crystal  case  functional  remark  result
formation of CH* and OH* from CHOH* on (10-11)-oriented hexagonal MoSi2 with a terminating Si layer  -  rev-vdW-DF2  this method missed its lab check  activation barrier from the adsorbed reactant 0.36 eV
reaction Ru(Me-amd)* → Ru(CH3NC(CH3)NCH2)* + H* on Ru(10-15)  Me-amd: N,N'-dimethylacetamidinate  RPBE//rev-vdW-DF2  -  activation barrier from the adsorbed reactant 0.46 eV
dissociation of adsorbed RhF into adsorbed Rh and F on Rh(111) with 4.0 preadsorbed I atoms per nm²  1.01 nm² surface supercell  RPBE//rev-vdW-DF2  the saddle has no imaginary mode on a rigid slab  activation barrier from the adsorbed reactant 0.54 eV; reverse activation barrier from the separately adsorbed products 0.25 eV; energy of the transition state less that on the clean surface, both relative to the gas -0.10 eV
*SiCl2 → *SiCl + *Cl on t-WSi2(112) (tetragonal phase, Si-terminated)  -  rev-vdW-DF2  this method missed its lab check  activation barrier from the adsorbed reactant 0.29 eV; energy of the transition state relative to the gas-phase reactant -1.91 eV